Task: estimate the DFT-r2SCAN result for BaPt₂Sn in Pmmn.
Answer: E_form -0.8 eV atom⁻¹

Q: What does DFT-r2SCAN give for La₃Mg₃HfTaO₁₂ in Fddd?
A: The average volume per atom is 14 Å3/atom.

Task: estimate the HSE06+D3 result for Cd4(OH)ICl2F4 in R-3m.
Answer: E_form -1.6 eV atom⁻¹

Task: estimate the DFT-HSE06 result for BaLaAlTiO6 in F-43m.
Answer: calculated bandgap energy 4.4 eV